First-principles data

Within HSE06, Sc3ZnGa2 in P4/mmm is found to have a mean atomic volume of 19 Å3/atom. Within PBEsol, CsRbAuF6 in Cm (+1% biaxial strain in the (010) plane) is found to have a mean atomic volume of 18 Å3/atom. AlIn4CuS8 in P-42m was studied in r²SCAN, where its formation enthalpy equals -0.8 eV atom⁻¹. Within r2SCAN+D3(BJ)-ATM, Mo3ZrC4 in I4/mmm is found to have a mean atomic volume of 11 Å3/atom.